First-principles data

Au$_{2}$RhY (I4/mmm, tetragonal), (100) slab, 6.0 Å thick film by LDA → density of states within about 0.2 eV of the Fermi level 0.730 states/eV per atom
Bi3InTe6 (Cm), Sb substituting for Te (site 6 of 6), 1 in 18 by rVV10 → lattice constant a 7.773 Å, lattice constant b 4.518 Å, lattice constant c 20.24 Å, mean distance from the doped site to its 3 nearest neighbours 2.913 Å, change in volume per atom -0.034 %
AlGa$_{6}$InN$_{8}$ (F-43m, cubic), neutral $\mathrm{V_{N}}$ defect (next to 3 Ga and 1 In), 32-atom supercell, elemental reference states by r2SCAN → formation energy 2.90 eV
FeSi$_{2}$Ti$_{2}$ (P4/mbm, tetragonal), (100) slab, 9.0 Å thick film by r2SCAN+rVV10 (remark: doubtful) → density of states within about 0.2 eV of the Fermi level 0.610 states/eV per atom, spin polarisation near the Fermi level -9.39 %, largest spin moment on one atom 2.594 μB
NbTaW$_{4}$ (P-1, triclinic) by r2SCAN → density of states within about 0.4 eV of the Fermi level 0.454 states/eV per atom, shear modulus (Hill average) 124.4 GPa, Young's modulus (Hill average) 323.9 GPa, energy of mixing from TaW2 and NbW2 in the Cmcm structure 0.354 meV/atom, Poisson's ratio (Hill average) 0.302, longitudinal speed of sound in a polycrystal 5.092 km/s
In$_{2}$MnO$_{6}$Sn (R3, rhombohedral), neutral $\mathrm{V_{Mn}}$ defect, 40-atom supercell, elemental reference states by HSE06 (remark: doubtful: it includes the strain energy of another functional's geometry) → formation energy 5.58 eV
O$_{4}$Sn$_{2}$Ti (P4$_{2}$/mbc, tetragonal), $\mathrm{Au_{Sn}}$ defect, 1 out of 8 by HSE06 (remark: doubtful: it includes the strain energy of another functional's geometry) → substitution energy 2.49 eV
YPd5Sn (P4/mmm), neutral Pd-on-Sn antisite, 28-atom cell by HSE06 → density of states within about 0.4 eV of the Fermi level 0.284 states/eV per atom
Au$_{2}$Ta$_{3}$ (I4/mmm, tetragonal), neutral $\mathrm{V_{Ta}}$ defect (next to 2 Au and 12 Ta), 25 atoms/cell by r2SCAN → mean outward shift of the defect site's first shell of neighbours -0.048 Å, largest shift of a host atom 0.076 Å
S$_{3}$Se$_{4}$Zn$_{7}$ (R3m, rhombohedral), $\mathrm{Cl_{Se}}$ defect (site 2 of 4), 1 out of 12 by PBEsol → substitution energy 1.24 eV
HfSe$_{6}$TaTi (P1, triclinic), neutral $\mathrm{V_{Ta}}$ defect, 36 atoms/cell by r2SCAN+D3(BJ)-ATM → density of states within about 0.4 eV of the Fermi level 0.242 states/eV per atom
Rb2AgCl7 (C2/m), neutral Ag vacancy, 40-atom cell, from the pure elements by r2SCAN+rVV10 → formation energy 2.61 eV